Within PBEsol, interstitial O at the asymmetric 35.4° grain boundary (1 -4 1)/(-11 -4 5) (Σ27) in bcc W (site ranked 63 of 88 from the most stable by a learned potential, 0.78 solute atoms per nm²) (remark: not checked against measurements) is found to have a solute segregation energy with respect to the most stable solute site in bulk W (negative for attraction) of -0.90 eV.